monoclinic HfO2 (P21/c), Rh on Hf's site, net spin 1 μB at charge -2 and 0 μB at charge -3, in a metastable form at charge -3
functional: DFT-r2SCAN
remark: this method missed its lab check
(-2/-3) CTL above the VBM: 3.79 eV
(-2/-3) CTL below the CBM: 0.79 eV

fcc Cu(111) / Ir2Si-terminated MnP-type IrSi(101) junction, stack order bottom → top, 10:2 coincidence-lattice match, strained by at most 2.2%, twist angle 7° between consecutive crystals' close-packed rows
functional: DFT-r2SCAN
remark: an idealized interface
net Bader charge of the lower Cu normalized to interface area: 1.0 e/nm²
upper-IrSi net Bader charge per unit area: -1.0 e/nm²

CpH* on HfN(100) (Hf/N termination)
functional: rev-vdW-DF2
remark: this method missed its lab check on binding energies; the program warned about an electronic state
Gibbs adsorption energy within the harmonic approximation at 200 °C and 10 Pa: -0.41 eV
Gibbs adsorption energy within the harmonic approximation at 300 °C and 10 Pa: -0.13 eV
Gibbs adsorption energy within the harmonic approximation at 400 °C and 10 Pa: 0.15 eV

a-TiO2 with an OH site density of 4.1 sites/nm², reaction C2H5O* + H2O → EtOH + OH* at a full inhibitor layer of ethanol (bound by EtOH + OH* → C2H5O* + H2O; 4.1 per nm²), 1.46 nm² slab cell, gas phase at 10 Pa
functional: transition-state theory on optB88-vdW//r2SCAN+rVV10
remark: r2SCAN+rVV10 missed its lab check on layers' densities and losses; one patch of a glass that a learned potential made
Ea(from adsorbed state, 250 °C) in the Arrhenius rate law: 0.75 eV
log10 of the surface reaction rate constant relative to the adsorbed state, k in s⁻¹, T = 250 °C: 5.6
log10(k_rev/s⁻¹) at 250 °C: 10.8
EA (Arrhenius) for volatile product desorption at 250 °C: 0.63 eV
common logarithm of k_des in s⁻¹ for the volatile product at 250 °C: 11.5
log10 of the fraction of impinging molecules that react at 250 °C: -4.6

zinc-blende AlAs, As-site F, charge state +2, off-center F, free-carrier scattering neglected, defect concentration 1×10²⁰ cm⁻³
functional: HSE06 (partly with r2SCAN force constants) + T-matrix and Boltzmann transport
remark: the same calculation in r2SCAN missed its lab check on dopants that give free carriers; the defect's scattering is probably a little low
mean phonon-defect scattering rate at 0.5 THz (force-constant perturbation only): 0.079 ns⁻¹
mean phonon-defect scattering rate at 1 THz (force-constant perturbation only): 1.6 ns⁻¹
mean phonon-defect scattering rate at 1.5 THz (force-constant perturbation only): 14 ns⁻¹
mean phonon-defect scattering rate at 2 THz (force-constant perturbation only): 120 ns⁻¹
mean phonon-defect scattering rate at 3 THz (force-constant perturbation only): 100 ns⁻¹
mean phonon-defect scattering rate at 4 THz (force-constant perturbation only): 110 ns⁻¹

clean Cu(111), reaction [C4H9O3P]H* + Hf(OtBu)4 → [C4H9O3P]Hf(OtBu)3* + tBuOH (Hf(OtBu)4 = tetrakis(tert-butoxo)hafnium) at a full inhibitor layer of butylphosphonic acid (bound by BuPO3H2 → PC4H10O3* + ½ H2; 5.4 per nm²), less one molecule per cell,, 1.48 nm² slab cell, gas phase at 10 Pa
functional: transition-state theory on optB88-vdW//r2SCAN+rVV10
remark: not checked against measurements; a chelated product may be lower; a product has no bond to the surface, and might desorb; the reference layer relaxed to a lower form; the separated products may be too high; with estimated vibrations
EA (Arrhenius) for volatile product desorption at 250 °C: 0.65 eV
common logarithm of k_des in s⁻¹ for the volatile product at 250 °C: 7.2

diamond cubic Si (Fd-3m), substitutional C impurity paired with a substitutional Pt impurity, charge state -1, Cs symmetry, close to C3v
functional: DFT-r2SCAN
average distance between the defect C and its 3 neighbouring Si atoms in a supercell of 64 lattice sites sampled at a single k-point: 1.939 Å
net spin magnetic moment: 1 μB

rearranged amorphous Si3N4 with F and NH, one impact of a neutral 25 eV Ar atom, incident along the normal, aimed at a point 0.1 Å from the highest Si atom, on a line that passes 0.69 Å from F 0.6 Å above the top and 0.10 Å from Si 0.8 Å below the top, slab at 0 K, depths below the host's highest atom, negative above it
functional: r2SCAN molecular dynamics
remark: one trajectory, not a mean; a learned potential made the glass
projectile KE after 1.2 fs: 25.01 eV
projectile KE after 7.1 fs: 24.86 eV
projectile KE after 13.1 fs: 23.07 eV
projectile KE after 19.7 fs: 13.94 eV
projectile KE after 29.1 fs: 7.20 eV
projectile KE after 42.2 fs: 3.38 eV

gas-phase ion-pair formation e⁻ + AsHMe → AsMe⁺ + H⁻ + e⁻
functional: r2SCAN-D4//ωB97X-D3(BJ)
remark: not checked against measurements
thermodynamic energy threshold E_thr at 0 K: 10.90 eV

the aqueous half-reaction [Fe(CN)4(H2O)2]⁻ + e⁻ ⇌ [Fe(CN)4(H2O)2]²⁻, ligand, in any protonation state: cyanide
functional: r2SCAN-D4/SMD//B3LYP-D4 with no outer waters and a literature proton hydration energy
remark: the same calculation in ωB97M-V/SMD missed its lab check; the method's mean absolute error on like measurements is 0.26 V; a species may have a lower form
standard reduction potential on the SHE scale: 0.20 V

CoSi2 (Fm-3m), free-standing (110) slab, 0.75 nm thick,, 4 atomic layers thick, top surface covered by an ordered fluorine overlayer at 5 atoms nm⁻², T = 300 K, current ∥ [1-10]
functional: PBEsol on rescaled r2SCAN geometries
remark: not checked against measurements
width-normalized ballistic conductance at ΔEF = -0.2 eV: 5.49 G₀/nm
width-normalized ballistic conductance at ΔEF = -0.1 eV: 5.12 G₀/nm
width-normalized ballistic conductance at ΔEF = +0.1 eV: 5.68 G₀/nm
width-normalized ballistic conductance at ΔEF = +0.2 eV: 5.30 G₀/nm

one N atom replacing one O atom in a-InGaZnO4 at a reduced density of 5.53 g/cm³, where the host O had one 1.88 Å bond to Ga and three bonds to Zn of 1.96, 2.03 and 2.12 Å
functional: HSE06 (relaxed in HSE06)
remark: a learned potential made the glass; not checked against measurements, and a related check on crystals missed; the RPA puts such levels lower in energy; one site in one model; includes a lasting rearrangement of the glass
(+1/-1) CTL below the CBM: 0.74 eV